Calculated properties

Zr2SSe2Te (No. 8) by rVV10 → incompressibility 31 GPa
TiNb3Si8 (No. 8) by MACE-MPA-0 (machine-learned potential) → incompressibility 168 GPa
BaAuIn5 (No. 123) by GGA-PBEsol → incompressibility 49 GPa
Hg6S2Te3Se (No. 1) by PET-MAD-S 1.6 (machine-learned potential) → incompressibility 45 GPa